Computed values

## Li2BaSbP (I4mm)
PET-MAD-S 1.6 (machine-learned potential) results
heat of formation: -1.0 eV atom⁻¹

## Ga₂Mg₂CaN₄ (Cm)
PET-MAD-S 1.6 (machine-learned potential) results
heat of formation: -0.9 eV atom⁻¹

## AlTa₃Zr₂ (Cmmm)
r2SCAN results
heat of formation: 0.0 eV atom⁻¹

## HfZrAl4 (F-43m)
r2SCAN results
heat of formation: -0.6 eV atom⁻¹